Computed values

Compound	Symmetry	Theory	Remark	E_mix (ref. Sb2S3 and Bi2S3, both C2/m) [meV atom⁻¹]
BiSb3S6	Cm	DFT (LDA)	doubtful: it includes the strain energy of another functional's geometry	7.140